Simulation summary

Q: What does DFT (PBEsol) give for a (100)-oriented GdFe2Ge2 surface in I4/mmm, #139 (6.0 Å thick)?
A: The work function φ is 3.99 eV.

Q: What does DFT (PBE) give for a neutral vacancy on the Sc sublattice in ScAgO2 in P6_3/mmc, #194 (32-atom simulation cell)?
A: The total spin moment per cell is 2.972 Bohr magnetons and the maximum site-projected spin moment is 0.313 Bohr magnetons.

Q: What does PBE+D3(BJ) give for a neutral S vacancy (site 4 of 4) in WSSe in P3m1 (36-atom cell, from the pure elements)?
A: The formation energy E_f is 3.64 eV.

Q: What does DFT (LDA) give for an ultrathin sheet of 3R-MoSSe (1L) (remark: doubtful)?
A: The CBM depth below vacuum is 4.63 eV.